Calculated properties

formula & symmetry & case & method & remark & result \\
\hline
the aqueous cleavage of the Al-P bond of Al(OH)2(H2O)-PH2 (a cluster model of AlP) by HCl & - & 3 further explicit waters, etchant at 1 mol/L, its parts already together, a path on which the metal first binds the new group & ωB97M-V/SMD//B3LYP-D4 & this method missed its lab check; the metal has fewer neighbors than in many solids, so may react far more easily than its film; the metal may hold too few waters; ωB97M-V's barriers on metals are below measured ones & activation free energy at 25 °C (largest rise from the reactants or any earlier minimum) 44.8 kJ mol⁻¹; log10 of the per-bond transition state theory rate in s⁻¹ at 25 °C with 1 M preformed etchant complex 4.9 \\
amorphous indium gallium zinc oxide with an atomic ratio of In:Ga:Zn = 1:2:1 & - & 11 non-hydroxyl O atoms (those within 4 Å of the defect) at interstitial H (charge -1; as a hydroxyl; nearest metals In at 2.5 Å, Zn at 2.6 Å, In at 2.7 Å, In at 2.7 Å and Zn at 2.8 Å) & r2SCAN & not checked against measurements; a learned potential made the glass; it may ionize in a larger cell; metals trap two of the electrons, and in HSE06 such forms are almost never as stable as charge +1; includes a lasting rearrangement of the glass; without the cell's charged background, about 0.2 eV higher per unit of positive charge & mean initial-state ΔEB(O 1s) relative to the same atoms with no defect 0.00 eV \\
rutile tin(IV) oxide & P42/mnm & Zn-N pair (Zn_{Sn}–N_{O}), charge +2, C1 symmetry, atom: the defect's N, with 2 O and 1 Zn as neighbours & r2SCAN & - & Einstein frequency along the stiffest axis (all other atoms fixed) 818 cm-1; Einstein-oscillator wavenumber ν̃_E for one atom vibrating along its second-stiffest axis in an otherwise rigid lattice 666 cm-1; ν̃_E (softest axis, all other atoms fixed) 343 cm-1 \\
4H-SiC(0001), with one H on each top Si atom & - & etch step (*C)2Si(OH)2 + H2O(g) + H2O(g) → (*C)Si(OH)3 + *CH + H2O(g) (H2O breaking the Si-C back bond, with a second H2O as the proton's relay; once the site has reacted with 1 H2O), 0.98 nm² cell & HSE06-D3(BJ)//r2SCAN+rVV10 & on the hexagonally stacked one of this polytype's two terraces & calculated thin-slab bandgap (before the etch step, surface states included) 3.38 eV; HOMO level of the slab before the etch step (E_vac = 0) -6.29 eV; lowest unoccupied level of the slab relative to the vacuum level before reaction -2.91 eV; calculated thin-slab E_gap incl. surface states after reaction and desorption of any volatile product 3.42 eV; vacuum-referenced energy of the slab's highest occupied state after reaction and desorption of any volatile product -6.05 eV; E_LUMO − E_vac of the slab (after the step, any gaseous product desorbed) -2.63 eV \\
reaction Ru(cymene)(chd)* → Ru(cymene)* + chd* on Ru(10-15) precovered with 11.8 H per nm² & - & 1.69 nm² cell, chd: 1,3-cyclohexadiene, cymene: p-cymene & harmonic transition-state theory on RPBE//rev-vdW-DF2 & the barrier may be far too high, as the path may not begin at the reactant's lowest pose; may be too fast, as any rise to the separated fragments isn't counted & log10 of the reactive sticking probability at 300 °C, assuming no blocking by the layer -11.8 \\
unfunctionalized AlN(10-10) & - & ordered monolayer of the phosphonic acid C2H7O3P (R-PO(OH)2 → RPO3H* + H*, R = ethyl, H* on a surface anion), grafting density 3.24 molecules/nm², 1 per simulation cell & rev-vdW-DF2 & protons moved, so the layer isn't quite the equation's product & ⟨N_bonds⟩ (molecule–surface) 2 per molecule; mean O_ads–Al_surf bond length 1.76 angstrom \\
amorphous indium gallium zinc oxide with an atomic ratio of In:Ga:Zn = 2:1:2 & - & O atom (bonded to 1 In, 1 Ga and 1 Zn; 3.66 Å from the defect) at interstitial H (charge +1; as a hydroxyl; nearest metals Zn at 2.4 Å, Zn at 2.4 Å, In at 2.5 Å, In at 2.6 Å and Ga at 2.7 Å) & r2SCAN & such values missed their lab check; a learned potential made the glass & oxygen-17 quadrupolar coupling C_Q 4.72 MHz; electric field gradient asymmetry parameter 0.41 \\
hydroxylated monoclinic HfO2(-111), with 2.3 terminal OH and 2.3 bridging OH per nm² & - & band of the torsion of OH bonded to Hf (mixed with the motion of the slab's own bonds; one mode per cell) at the reacting site before the step O-H* + MoOCl4 → O-MoOCl3* + HCl, 1.3 nm² cell & r2SCAN+rVV10 & not checked against measurements; other bonds also changed, which the equation doesn't show; less sure, as it couples to atoms that were held & integrated IR absorption intensity per cell, polarised along the surface normal 21 km/mol \\
bare Si0.5Ge0.5(100), with buckled dimers (p(2×2)) & - & one impact of a neutral 25 eV Ar atom, incident along the normal, aimed at a point 0.1 Å from the highest atom, which is Ge, on a line that passes 0.09 Å from Ge at the top and 1.84 Å from Ge 1.7 Å below the top, slab at 0 K & r2SCAN & not checked against measurements; a longer run might end differently; one trajectory, not a mean & total-energy difference, final state (relaxed slab, departed species at rest) minus initial state (undisturbed slab, free projectile) 3.47 eV \\
sapphire (aluminum(III) oxide) & - & Cu interstitial, total spin moment of 2 μB in the +3 charge state and 1 μB in the +2 charge state & r2SCAN & this method missed its lab check & (+3/+2) CTL above the VBM 0.48 eV; (+3/+2) CTL below the CBM 6.67 eV \\
reaction CH* → C* + H* on Ni-terminated δ-Ni2Si(100) (axes b < a < c) precovered with 13.4 Si per nm² & - & slab area 1.05 × 10⁻¹⁴ cm² per cell & harmonic transition-state theory on RPBE//rev-vdW-DF2 & the surface itself rearranges & 300 °C reverse rate constant per site at unit coverages, log10(k/s⁻¹) 1.0 \\
Ta(CH3O)5(NH3)* isomerization to Ta(CH3OH)(CH3O)4(NH2)* on ε-TaN(10-11) (N termination) & - & - & rev-vdW-DF2 & the barrier may be too low, as DFT didn't follow the whole path; a much lower path may exist & r(N···H) of the scissile bond in the transition structure 1.52 angstrom; d(O–H) at the transition state for the incipient bond 1.08 angstrom; magnitude of the imaginary vibrational wavenumber at the saddle point, slab kept rigid 336 cm-1; net Bader charge on the adsorbate in the activated complex -0.33 e; E_ZPE(TS) − E_ZPE(IS) -0.15 eV \\
luzonite-type Ga3AlAs4 & - & Mn dopant on an Al site, atomically ordered alloy & r2SCAN & - & unpaired electron count at charge 0 4; unpaired electron count at charge -1 5; m_loc(Mn), q = 0, PAW-sphere projection 3.94 μB; m_loc(Mn), q = -1, PAW-sphere projection 4.23 μB \\
added Y atom in a-Ni55W45 & - & atom relaxed after insertion at the largest voids, unweighted mean over sites & r2SCAN & not checked against measurements; a learned potential made the glass; other atoms move most in some hops & solution energy at the saddle point of the lowest-barrier hop, relative to bulk Y 3.11 eV \\
La/Ta co-substituted Pca2₁ ZrO2 (La on 6.25% of cation sites, Ta on 6.25% of cation sites) & - & uniform switching through the tetragonal structure, (001) film, ε_biax = +2%, one quasirandom Zr28La2Ta2O64 cell & r2SCAN+rVV10 & the tetragonal structure is distorted & V/N_cation at the transition state 35.82 Å^3; calculated band gap (at the transition state) 4.34 eV \\
zinc blende AlN with Be on 16.7% of the cation sites and Si on 16.7% of the cation sites & - & stress-free, one quasi-random Al32Be8Si8N48 cell & HSE06 on r2SCAN+rVV10 geometries & not checked against measurements & valence band offset relative to the wurtzite phase (anion-aligned) -0.35 eV; CBM relative to wurtzite CBM (aligned at the anions) -1.49 eV \\